{"formula": "In2GaYN4", "sg": "Pm", "xc": "HSE06@PBE", "computed minimum direct band gap [eV]": 1.650}
{"formula": "Zn2ZrTiO6", "sg": "C2/m", "case": "ε_biax = +2% in the (001) plane", "xc": "HSEsol", "computed minimum direct band gap [eV]": 4.154}
{"formula": "Mg7SiN6", "sg": "Ibam", "case": "+1.6% (001) biaxial strain, out-of-plane dimension fixed", "xc": "PBE", "computed minimum direct band gap [eV]": 1.559}
{"formula": "Hf3ZrS5Se3", "sg": "Cm", "case": "ε_biax = +1% in the (100) plane", "xc": "rev-vdW-DF2", "computed minimum direct band gap [eV]": 0.788}
{"formula": "rhombohedral potassium iodate", "case": "R3m symmetry prior to optimization", "measured": "KIO3 (P1): optical gap = 4.02 eV (single crystal, 298 K, optical absorption edge)", "xc": "HSE06@PBE", "computed minimum direct band gap [eV]": 3.494}
{"formula": "indium sesquioxide", "sg": "C2/m", "measured": "In2O3 (cubic bixbyite, Ia-3): optical gap = 3.75 eV", "xc": "HSE06@PBE", "computed minimum direct band gap [eV]": 2.218}
{"formula": "Ga2Al3Sb5", "sg": "Cm", "xc": "HSE06@PBE", "computed minimum direct band gap [eV]": 1.188}
{"formula": "cadmium(II) selenide", "sg": "P3221", "measured": "CdSe (α, P63mc): band gap = 1.74 eV (298 K)", "xc": "HSE06@PBE", "computed minimum direct band gap [eV]": 1.159}